Computed values

crystal & space group & system & method & remark & result \\
\hline
spinel ZnGa$_{2}$O$_{4}$ & - & point defect $\mathrm{As_{O}}$, 1/16 substitution & DFT-r2SCAN & - & ΔE$_{sub}$ 7.37 eV \\
Ti$_{3}$Ni$_{3}$Ge$_{2}$Si (10$\bar{1}$0) & P$\bar{6}$2m & 10.7 Å thick film & PET-OMat-S (machine-learned potential) & - & specific surface energy 2.03 J m-2 \\
Zn2CdHgTe4 & I-42m & - & DFT-HSE06 & - & ΔE$_{f}$ -0.51 eV/atom \\
NbWS$_{2}$Se$_{2}$ & Cm & neutral point defect $\mathrm{Cu_{i}}$, 24-site supercell, all Δμ = 0 relative to the elemental phases & HSE06+D3(BJ) & doubtful: it includes the strain energy of another functional's geometry & formation energy E$_{f}$ -0.72 eV \\
HP2-SiS2 & P21/c & W substituting for Si (site 1 of 3), 1 in 12 & PET-OMat-S (machine-learned potential) & - & ΔE$_{sub}$ 2.11 eV \\
Ni$_{2}$GaGeO$_{6}$ & R3 & point defect $\mathrm{Fe_{Ga}}$, 1/4 substitution & BEEF-vdW & doubtful: it includes the strain energy of another functional's geometry & ΔE$_{sub}$ 2.05 eV \\
ordered In$_{0.25}$Ga$_{0.5}$Al$_{0.25}$Sb & Amm2 & neutral point defect $\mathrm{Sb_{In}}$, 32-site supercell, all Δμ = 0 relative to the elemental phases & DFT-r2SCAN & - & formation energy E$_{f}$ 1.95 eV \\
W2Si & I4/mcm & neutral W vacancy, 24-atom cell, Si-rich & DFT-HSE06 & doubtful: it includes the strain energy of another functional's geometry & formation energy E$_{f}$ 1.62 eV \\
LaMnSbO$_{6}$ & P312 & - & DFT-PBEsol & - & G$_{VRH}$ 57.38 GPa; isotropic Young's modulus in the Voigt–Reuss–Hill (VRH) scheme 152.5 GPa; elastic stiffness constant C$_{11}$ 261.5 GPa; elastic stiffness constant C$_{12}$ 130.1 GPa; elastic stiffness constant C$_{13}$ 100.5 GPa; elastic stiffness constant C$_{33}$ 182.3 GPa \\
NiCuTe4 & P2/m & - & DFT-r2SCAN & - & lattice constant a 5.271 Å; length of lattice vector b 3.912 Å; cell parameter along the c axis 6.977 Å; ρ$_{calc}$ 7.304 g cm⁻³; mean distance to the closest neighbouring atom 2.596 Å; avg. distance from Cu to its 6 NNs 2.712 Å \\
Li4ZnN2 & R-3m & - & DFT (LDA) & - & calculated minimum direct energy gap 2.029 eV \\
NaInTiF$_{6}$ & P312 & neutral point defect $\mathrm{O_{i}}$, supercell of 27 atoms & DFT-r2SCAN & - & calculated largest energy gap near the Fermi level 2.651 eV; calculated HOMO-LUMO energy gap ΔE$_{HL}$ 2.651 eV \\
NdIr2Ge2 & P4/nmm & - & DFT-PBEsol & - & total magnetic moment per atom 0.04 Bohr magnetons per atom \\
AgFeZr2F11 & C2/m & - & DFT-HSE06 & - & calculated HOMO-LUMO energy gap ΔE$_{HL}$ 3.942 eV; largest local magnetic moment (spin contribution) 3.628 μ_B \\
A15 Nb$_{3}$In & - & point defect $\mathrm{W_{In}}$, 1/8 substitution & HISS & - & electronic DOS in a window of about ±0.4 eV centered on the Fermi energy 0.865 states/eV per atom \\
Ca2Hf3O8 & C2/m & (110) surface, 10.9 Å film & N12 & - & E$_{vac}$ − E$_{CBM}$ 1.94 eV \\